[HSE06] KNa2LaCl6 (No. 146), Mg(Na) defect (site 1 of 2), substituted fraction x = 1/6 (remark: doubtful: it includes the strain energy of another functional's geometry): substitution energy = 2.17 eV
[rVV10] TiMo3Te8 (No. 187), neutral Ti(i) defect, supercell size: 36 atoms, reference: pure elements: defect formation energy = 1.01 eV
[r2SCAN] Hf6In2S (Fm-3m): lattice constant a = 9.178 Å, density = 11.45 g/cm³, mean distance to the nearest neighbour = 2.644 Å, shortest distance between two atoms = 2.471 Å
[r2SCAN] Mg2Pd4In3 (No. 164), neutral Mg(Pd) defect (8-fold site), supercell size: 36 atoms: mean outward shift of the defect site's first shell of neighbours = 0.139 Å, largest shift of a host atom = 0.449 Å